DFT results

## Ir3In7 (space group Im-3m, #229), neutral indium interstitial (In_i), supercell of 40 atoms, under iridium-rich conditions
r2SCAN+rVV10 results
remark: doubtful
energy of formation: 1.8 eV

## Ga4Si2TeSe (space group I-4)
PBEsol results
longitudinal acoustic velocity (polycrystalline average): 4.734 km s⁻¹
vt (polycrystal): 2.652 km s⁻¹
ΘD (elastic): 302.4 K

## AgZn2AlSe4 (space group I-42m), (100) surface, 14.4 Å film
PBEsol results
ionisation energy: 5.8 eV

## LiAg3Br4 (space group I-42m, #121), zinc-on-lithium substitution (Zn_Li), 1 out of 4
r2SCAN results
calculated maximum bandgap in the neighbourhood of the Fermi energy: 1.944 eV
calculated highest occupied to lowest unoccupied eigenvalue gap: 0.000 eV

## Ca4In2O (001) surface (space group I4_1/amd, #141), 13.7-Å-thick slab
HISS results
calculated electronic band gap: 0.0 eV

## Cs2NaTiF6 (space group Fm-3m, #225)
PBEsol+DMFT results
calculated electronic band gap: 2.5 eV

## BiIn3Te6 (space group P2_1/m, #11)
MACE-MPA-0 (machine-learned potential) results
remark: doubtful: it includes the strain energy of another functional's geometry
E_form: -0.2 eV per atom

## ScRhAs (10-10) surface (space group P-62m, #189), 17.0-Å-thick slab
HSE03 results
electron work function: 3.5 eV

## Ca4Au3Sb (space group I4/mmm, #139), platinum-on-gold substitution (Pt_Au) (14-fold site), 1 out of 12
r2SCAN+rVV10 results
remark: doubtful
DOS within ~0.4 eV of EF: 0.420 states/eV per atom

## KTeOF3 (space group P2_1, #4), indium-on-tellurium substitution (In_Te), x_In = 25%
HSE06 results
calculated highest occupied to lowest unoccupied eigenvalue gap: 3.550 eV
M_tot per cell: 1 μB
largest on-site spin moment: 0.883 μB

## ScZrAuZn (space group P4mm, #99), manganese-on-zirconium substitution (Mn_Zr), 1 out of 8
optPBE-vdW results
DOS within ~0.4 eV of EF: 0.856 states/eV per atom
spin polarisation of the electronic states near the Fermi level: -3.59 %
M_tot per cell: 4.106 μB
largest on-site spin moment: 3.706 μB

## BaSb3 (space group C2/m), Bi substituting for Sb (3-fold site), 1 in 24
N12 results
remark: doubtful: it includes the strain energy of another functional's geometry
substitution energy E_sub: 0.1 eV